DFT results

hexafluoroacetylacetone (enol) adsorbed on hydroxylated monoclinic HfO2(-111), with 2.3 terminal OH, 2.3 bridging OH and 2.3 H2O per nm², coverage 0.76 per nm², reacted: split into C5HO2F6 (on Hf) and H (on O), 1 O-H bond opened; ωB97M-V//r2SCAN+rVV10 (remark: not checked against measurements; other products may be lower); adsorption energy of the reacted state relative to the gas-phase molecule (negative if exothermic): -1.62 eV
EtOH adsorbed on β-Si3N4(0001) with 6.0 Cl and 6.0 NH per nm², coverage 0.67 per nm², reacted: split into C2H5O (on Si) and HCl (with Cl from the surface, unbound), 1 O-H bond opened; HSE06-D3//r2SCAN+rVV10 (remark: not checked against measurements; other products may be lower); adsorption energy of the reacted state relative to the gas-phase molecule (negative if exothermic): -0.54 eV
SiMe4 adsorbed on chlorinated rutile TiO2(110), with 2.6 terminal Cl and 2.6 bridging Cl per nm², coverage 0.87 per nm², reacted: split into SiC2H6 (on Cl and O) and C2H6 (unbound), 2 Si-C bonds opened and 1 C-C bond formed; ωB97M-V//r2SCAN+rVV10 (remark: not checked against measurements; depends on the slab's thickness; other products may be lower); adsorption energy of the reacted state relative to the gas-phase molecule (negative if exothermic): -0.50 eV
GaEt3 adsorbed on fluorinated bixbyite In2O3(111), with 3.4 bridging F per nm², coverage 0.56 per nm², reacted: split into GaC4H10 (on F and O) and C2H5 (on O), 1 Ga-C bond opened; rev-vdW-DF2//r2SCAN+rVV10 (remark: not checked against measurements; electrons probably enter the slab's conduction band, so it's sensitive to the cell and method; other products may be lower); adsorption energy of the reacted state relative to the gas-phase molecule (negative if exothermic): -2.45 eV
atomic N adsorbed on GaN(10-10), with one NH2 on each top Ga and one H on each top N, coverage 1.01 per nm², reacted: N2H2 (with NH2 from the surface, on Ga); RPBE-D3//r2SCAN+rVV10 (remark: not checked against measurements; other products may be lower); adsorption energy of the reacted state relative to the gas-phase molecule (negative if exothermic): -2.77 eV
AlEt3 adsorbed on Ge(100)-(2×1), with one OH and one H on each dimer, and every OH on the same side of the row, coverage 0.78 per nm², reacted: split into AlC4H11O (with OH from the surface, on O) and C2H5 (on Ge), 1 Al-C bond opened; RPBE-D3//r2SCAN+rVV10 (remark: not checked against measurements; counts from the monomer, though the vapour can be largely dimers; other products may be lower); adsorption energy of the reacted state relative to the gas-phase molecule (negative if exothermic): -2.46 eV
H2 + bare rutile SnO2(110) system, coverage 0.78 per nm², reacted: split into H (on O) and H (on Sn), 1 H-H bond opened; HSE06-D3//r2SCAN+rVV10 (remark: depends on the slab's thickness; other products may be lower); adsorption energy of the reacted state relative to the gas-phase molecule (negative if exothermic): -1.45 eV